First-principles data

* Ge3 Si2 Y3 in P6̄2m: r2SCAN imaginary part of the dielectric constant due to interband transitions at 0.5 eV 57, imaginary part of the dielectric constant due to interband transitions at 0.75 eV 30, imaginary part of the dielectric constant due to interband transitions at 1 eV 28, imaginary part of the dielectric constant due to interband transitions at 1.25 eV 23, imaginary part of the dielectric constant due to interband transitions at 1.5 eV 27, imaginary part of the dielectric constant due to interband transitions at 2 eV 24
* Nb3 Pd1 Rh2 in P4/mmm: r2SCAN R(450 nm) 56 %, R(550 nm) 64 %, R(633 nm) 63 %, R(650 nm) 63 %
* Ca2 Np1 O6 Pb1 in R3: HSE06 calculated Eg 3.2 eV
* Co2 Ni1 Zn1 in P4mm: r2SCAN ΔEf 0.0 eV/atom
* C₁₆H₁₇F₃N₂O₂ in P1̄: r²SCAN+rVV10 shifted to the HSE06 gap refractive index at 589 nm normal to the ac plane 1.64, principal refractive index at 589 nm (22° from a) 1.69, n(589 nm) at 24° from c 2.06
* MgZn2-type CaCd₂: r2SCAN ρ × λ (worst axis) 19.3 ×10⁻¹⁶ Ω m²
* Al2 Bi1 In1 S6 in C2/c: r2SCAN n(Al 3p) per atom summed over filled states 1.6, n(S 3p) per atom summed over filled states 4.7, VBM-referenced center of mass of the occupied S 3p partial DOS -2.51 eV
* Au3 Ba7 Rh1 in Cm: r2SCAN mean atomic volume 40 Å^3/atom
* Ag2 Ca1 S4 Si1 in I222: r2SCAN band gap pressure coefficient -36.8 meV/GPa, calculated band gap volume deformation potential 1.66 eV, calculated volume deformation potential of the minimum direct band gap 2.32 eV, modulus of hydrostatic compression 45.1 GPa
* Ni2Pt in Immm: r2SCAN mean Bader basin volume V_Bader of Ni 10.3 Å³, mean Bader basin volume V_Bader of Pt 16.4 Å³
* CsThMo2O8Cl in P21/c: r2SCAN mean Bader basin volume V_Bader of Cs 38.4 Å³, mean Bader basin volume V_Bader of Th 17.4 Å³, mean Bader basin volume V_Bader of Mo 10.9 Å³, mean Bader basin volume V_Bader of O 16.9 Å³, mean Bader basin volume V_Bader of Cl 33.9 Å³
* Au1 Ga1 La1 Y1 in F4̄3m: r2SCAN mean Bader basin volume V_Bader of La 22.8 Å³, mean Bader basin volume V_Bader of Y 17.4 Å³, mean Bader basin volume V_Bader of Au 31.7 Å³, mean Bader basin volume V_Bader of Ga 29.4 Å³
* Mo2NCl7 in P-1: r²SCAN+U+rVV10 shifted to the HSE06 gap n∞ 2.22, ε∞ 4.91, real part of the complex refractive index at 589 nm 2.34, Δn (long-wavelength limit) 0.078, birefringence at 589 nm 0.202, energy at which direct absorption first reaches 1 per micrometre 1.61 eV
* Ag5 Bi1 O5 in C2/m: r2SCAN DOS(EF) (with SOC) 0.23 per eV per atom
* Ba(BrO₃)₂·H₂O in C2/c: r²SCAN shifted to the HSE06 gap energy at which direct absorption first reaches 1 per micrometre 6.10 eV, calculated absorption threshold measured from the band-gap energy 0.08 eV, energy at which direct absorption first reaches 10 per micrometre 6.26 eV, optical absorption coefficient for vertical transitions at a wavelength of 589 nm 0.00 per μm, ideal solar cell efficiency for a 0.5 μm thick absorber with direct absorption only 0.0 %
* O1 Zr3 in P6₃22: r2SCAN Drude plasma frequency 2.41 eV, rms Fermi velocity ⟨v_F²⟩^(1/2) 2.31 ×10⁵ m/s, λ × ρ0 21.5 ×10⁻¹⁶ Ω m², minimum plasma frequency 1.85 eV, largest principal plasma frequency 3.25 eV, product of resistivity and electron mean free path along the most favourable axis 11.7 ×10⁻¹⁶ Ω m²